DFT results

Formula & Space group & System & Theory & Average DOS within approximately ±0.2 eV of the Fermi level [states/eV per atom] \\
\hline
TaNbN & P21/m & (010) surface, 9.3 Å film & hybrid DFT (HSE06) & 0.330 \\